Within HSE06-D3(BJ)//r2SCAN+rVV10, the etch step (*N)3SiF + H2O(g) → (*N)2SiF(OH) + *NH (H2O breaking the Si-N back bond) on F/NH-terminated a-Si<sub>3</sub>N<sub>4</sub> (4.3 F/nm², 4.3 NH/nm²) (cleavage of the 1.80 Å bond of the Si initially coordinated by F at 1.58 Å and N at 1.73, 1.77 and 1.80 Å, cell area 1.16 nm²) (remark: its edge-sharing tetrahedra may be unusually reactive; one patch of a glass that a learned potential made; one site of one small amorphous model; the surface is metastable, as it has a lower form) is found to have a calculated energy gap E<sub>g</sub> of the thin slab with its surface states after reaction, before product desorption of 5.03 eV.
Within HISS, a-HfO<sub>2</sub>/a-InGaZnO<sub>4</sub> interface with a nearby oxygen vacancy (distance to interface 2 = 6.5 Å, in a-InGaZnO<sub>4</sub>, nearest neighbors 1 × Ga, 1 × In, 1 × Zn) (remark: one site in one model; a nearby site is lower; a lower state of another sort isn't counted; a lower structure may be missing; the same calculation in HSE06 missed its lab check) is found to have an effective Hubbard correlation energy U of the defect at charge +1 of -1.12 eV.
A surface O atom (bonded to Si, and to Ga of the adsorbate; level with the adsorbate-free surface's top heavy atom; one of 2 alike) beside the adsorbed product of the step O-H* + O-GaEt2* → (O)2GaEt* + C2H6 (earlier: GaEt3 binds at O-H and loses Et as C2H6) on a-SiO<sub>2</sub> with OH coverage of 4.1 nm⁻² (0.69 nm⁻² coverage) was studied in r2SCAN ΔSCF on r2SCAN+rVV10 geometries (remark: its lab check passed, but had no case like this; one small patch, and a learned potential made the glass; the surface is metastable, as it has a lower form; the product may have lower forms), where its BE(O 1s) relative to E<sub>vac</sub> of the surface prior to adsorption (single-line experimental calibration) equals 537.27 eV, its O 1s binding energy shift relative to the substrate peak equals -0.93 eV, its O 1s BE shift from the substrate line (initial-state part only) equals -0.69 eV and its O 1s final-state shift vs. the substrate line equals -0.24 eV.
[Mn(OH)(H<sub>2</sub>O)<sub>5</sub>]2+ in water (six-coordinate octahedral, quintet spin state) was studied in ωB97M-V/SMD//B3LYP-D4 with no outer waters, where its HOMO energy equals -11.043 eV, its E<sub>LUMO</sub> (possibly a diffuse state) equals -1.536 eV, its gas-to-solution transfer energy (continuum solvent model) equals -946.3 kJ mol⁻¹ and its electric dipole moment μ (centre-of-mass origin) equals 6.95 D.
SiI<sub>3</sub>OH adspecies on the Si termination of tetragonal MoSi<sub>2</sub>(112) was studied in rev-vdW-DF2 (remark: this method missed its lab check on binding energies), where its adsorption free energy in the harmonic approximation at 200 °C and 10 Pa equals 0.59 eV, its adsorption free energy in the harmonic approximation at 300 °C and 10 Pa equals 0.88 eV and its adsorption free energy in the harmonic approximation at 400 °C and 10 Pa equals 1.16 eV.
The reaction P-O + HCl → P-Cl + H-O of one molecule with one P-O bond in phosphosilicate glass with one P to eight Si (modelled as Si32P4O74) (at the bond with the lowest transition state found) was studied in r2SCAN on r2SCAN+rVV10 geometries (remark: barely checked against measurements; the glass is a bond-switching model; probably about 0.2 eV too low, to judge by coupled cluster on molecules; a higher saddle may lie on the way), where its E<sub>act</sub> with respect to the molecule's most favorable state next to the bond equals 1.55 eV.
half-Heusler LiInSn (space group F-43m) was studied in RPBE + Boltzmann transport with electron-phonon scattering (remark: the same calculation in r2SCAN missed its lab check), where its electron-phonon resistivity ρ<sub>e</sub>-ph at T = 295 K equals 20.2 μΩ-cm and its phonon-limited electron mean free path at 295 K, calculated as ρλ divided by the phonon-limited resistivity equals 35.8 nm.
Within PBE0-D3(BJ) on r2SCAN+rVV10 geometries, one He atom in hydrogenated amorphous silicon carbon nitride (SiCN:H) with 21 at.% H (model composition Si<sub>46</sub>N<sub>32</sub>C<sub>26</sub>H<sub>28</sub>) (remark: not checked against measurements; the glass is a bond-switching model) is found to have an activation energy for permeation, from the gas phase to the top of the easiest path through the glass (median of 5 cells) of 0.56 eV and a median diffusion barrier over 5 cells (highest point on the lowest-barrier path through the glass, relative to the lowest-energy site) of 0.58 eV.
the Co-decorated Σ9 (114)[1-10] symmetric tilt grain boundary in bcc W (solute in place of W, solute density per area 2.35 nm⁻²) was studied in r2SCAN + Landauer transport (remark: this method missed its lab check on pure metals' clean boundaries; the functionals differ widely on the added resistance; what a magnetic solute adds depends strongly on the functional; the functionals differ on the solute's moment; may not be converged), where its spin-up areal resistance equals 2.81 fΩ m² and its spin-down specific resistance equals 2.52 fΩ m².
Within HSE06 on r2SCAN geometries, a Zn atom (bonded to 3 O and 1 H; to 4 O without the defect; 1.72 Å from the defect) at an O vacancy holding one H (charge -1; as H on metal; the missing O was bonded to 1 In and 3 Zn; nearest metals Zn at 2.0 Å, Zn at 2.1 Å, Zn at 2.4 Å, In at 2.5 Å and Zn at 3.1 Å) in amorphous ternary oxide containing indium and zinc in a mole ratio of 1 to 3 (remark: such values missed their lab check; a learned potential made the glass; it may ionize in a larger cell; metals trap two of the electrons, and in HSE06 such forms are almost never as stable as charge +1; includes a lasting rearrangement of the glass) is found to have a ⁶⁷Zn quadrupole coupling C_Q (eQV_zz/h) of 17.9 MHz.
A vacancy–Ge defect pair (VO–GeAl) in α-alumina (space group R-3c) (charge +1, atom: Al with 5 O at 1.83 to 1.93 Å, 2.0 Å from the defect) was studied in HSE06 ΔSCF on r2SCAN geometries (remark: such values missed their lab check, which had only other elements), where its ΔBE(Al 2p) vs. defect-free bulk equals 0.54 eV.
a Si dangling bond (backed by three Si) near the interface of Al2O3 on Si(001) (0.9 Å into the Si from interface 1, the upper (001) face of Si against Al2O3, total charge 0, reaction: Si• + H2O → Si-OH + H) was studied in LC-ωPBE (remark: one path at one site in one model; the bonds that change differ from those named; the released atom ends up bonded, not free; not checked against measurements), where its E<sub>TS</sub> − E(DB⁰) − E(H<sub>2</sub>O, gas) equals 0.48 eV and its ΔE<sub>FS</sub> vs. DB⁰ + H<sub>2</sub>O(g) equals -1.81 eV.
Within HISS, single hydrogen atom at an oxygen vacancy site in amorphous In-Ga-Zn oxide, cation ratio In:Ga:Zn = 4:2:3 (remark: a learned potential made the glass; not checked against measurements) is found to have a standard deviation of the per-H reaction energy for H uptake by the vacancy from H<sub>2</sub> gas across sites, charge state 0 when empty, +1 when filled, E<sub>F</sub> at the conduction band minimum of 0.37 eV and a standard deviation of the per-H reaction energy for H uptake by the vacancy from H<sub>2</sub> gas across sites, charge state +2 when empty, +1 when filled, E<sub>F</sub> at the conduction band minimum of 0.36 eV.
Within optB88-vdW//rev-vdW-DF2, cyclo[C(CH2CH3)(SiI2)CHCHCHCH] adsorbed on Si-terminated CoSi2(111) (remark: the same calculation in rev-vdW-DF2 missed its lab check; some starts fell apart, so it may be short-lived) is found to have an E<sub>f</sub> (vs. CH<sub>4</sub>(g), SiH<sub>4</sub>(g), HI(g), H<sub>2</sub>(g)) of 4.16 eV.
the gas-phase dissociative ionization e⁻ + GaMe(OEt) → GaMe⁺ + OEt + 2 e⁻ was studied in r2SCAN-D4//ωB97X-D3(BJ) (remark: not checked against measurements; a structure keeps a stray imaginary mode), where its E<sub>th</sub> (thermochemical, 0 K) equals 10.06 eV.
The reaction NH3(g) + CH3* → NH2* + CH4(g) (exchange with a surface group; the molecule's H atom bonds to the surface group's C atom, and the rest of the molecule stays on the surface) at a surface Ga atom on otherwise adsorbate-free GaN(11-20) surface (adjacent N-H group, surface supercell of 1.14 nm²) was studied in r2SCAN+rVV10, where its zero-point energy correction to the adsorption energy before reaction equals 0.14 eV and its change in zero-point energy from the separated reactants to the separated products equals -0.01 eV.